Simulation summary

Compound	Case	Method	Remark	Segregation energy from a substitutional site in bulk Rh (negative if bound) [eV]
Zr-doped Σ3 (112)[1-10] symmetric tilt grain boundary of fcc Rh	substitutional at the most open Rh site, one solute per 0.71 nm²	r2SCAN	this method missed its lab check	-0.36
Pd at the Rh/TiN coincidence phase boundary with (111) planes facing each other and Ti-terminated TiN	substitutional at the most loosely packed Rh site, 1.00 nm² per solute, 16:13 supercell matching, rotation 13.9°, in-plane strain in TiN of -0.4% and -0.4%	r2SCAN	not checked against measurements; an idealized interface, with no sites tried inside the TiN	-0.13